Within r²SCAN, ScPt2Si in Cmcm, no. 63 is found to have a spin polarization of the current (negative for minority spin) of 0.0 %, a lowest intraband plasma frequency over all polarization directions of 2.87 eV, a ħω_p (largest principal component) of 5.00 eV, a ρ0λ of 22.5 10⁻¹⁶ Ω m², a ρλ along the best axis of 13.2 10⁻¹⁶ Ω m² and a resistivity–mean free path product along the least favorable axis of 35.4 10⁻¹⁶ Ω m².